First-principles data

* reaction Ir(MeCp)(cod)(g) + 127/8 O2(g) → Ir(s) + 14 CO2(g) + 23/4 H2(g) + 15/4 H2O(g), cod: 1,5-cyclooctadiene: optB88-vdW//rev-vdW-DF2 (remark: this method missed its lab check, putting depositions too far uphill) electronic energy of reaction -64.30 eV, reaction free energy at 200 °C with each gas at 1 bar -68.80 eV, reaction free energy at 300 °C with each gas at 1 bar -69.61 eV, reaction free energy at 400 °C with each gas at 1 bar -70.43 eV
* free pair of neutral bromine and krypton atoms, lowest electronic state found, relative to the separate atoms: scalar-relativistic MP2 (remark: not checked against measurements) E_int at R = 1.2 Å 78.01 eV, E_int at R = 1.3 Å 53.29 eV, E_int at R = 1.4 Å 36.80 eV, E_int at R = 1.5 Å 25.89 eV, E_int at R = 1.6 Å 18.73 eV, E_int at R = 1.8 Å 9.477 eV
* InGaZnO4 (P2/m), W on In's site, with its cations ordered, in its lowest form at each charge: r²SCAN (remark: the supercell may bias an open shell's anisotropy; not checked against measurements) lowest principal value of the defect elastic dipole, q = +1, Fermi energy at the valence-band maximum (expansion positive) -5.0 eV, intermediate principal double-force moment of the defect (elastic dipole, positive = expansive), charge +1, Fermi level at the top of the valence band -0.8 eV, largest eigenvalue of the defect force-dipole tensor at charge +1, with the Fermi level at the valence band edge (positive when the defect expands the lattice) 2.7 eV
* reaction Mo(Cp)* + O* → Mo* + cyclo[CH(O)CHCHCHCH]* on Mo(111): RPBE//rev-vdW-DF2 (remark: a lower path, on which other bonds change too, may exist; only an estimate, as no saddle converged) E_act vs. separately adsorbed reactants 3.56 eV